Simulation summary

Crystal, Case, Method, Remark, "Relative energy (references: monoclinic P21/c bulk, free HF and free H2O, 0 K) [meV per cation]"
polar o-phase (Pca21) Hf0.5Zr0.5O2 (101) film with 8 layers of metal ions and vacuum on both sides, "spontaneous polarization along c, Hf and Zr on alternating atomic planes, 2:1 F-for-O exchange, 2 O replaced per 37 Å² of each surface", r2SCAN on r2SCAN+rVV10 geometries, not checked against measurements; includes the effect of the field from its faces' net charge; it may have no barrier to the lower form; only metastable, -53.2